First-principles data

ordered Mg0.6Zn0.4 [P-3m1] by PET-MAD-S 1.6 (machine-learned potential) => G_VRH 28.93 GPa, VRH-averaged elastic modulus E 72.79 GPa, elastic modulus C11 86.82 GPa, elastic modulus C12 42.61 GPa, elastic modulus C13 18.72 GPa, elastic modulus C33 117.5 GPa